DFT results

Compound; Case; Method; Remark; Dopant scattering potential for electrons (rms matrix element times cell volume, between states 0.81 Å⁻¹ apart and 1.69 eV from the band edge) [eV Å³]
Zn2SnO4 (P4122) with In on 6.25% of the Zn sites (1.5×10²¹ cm⁻³); periodic array of neutral dopants, site beside 6 O, at the undoped r2SCAN lattice, site symmetry 2, no spin-orbit coupling; HSE06 on r2SCAN geometries; "not checked against measurements; another form is close in energy, and other methods may prefer it"; 43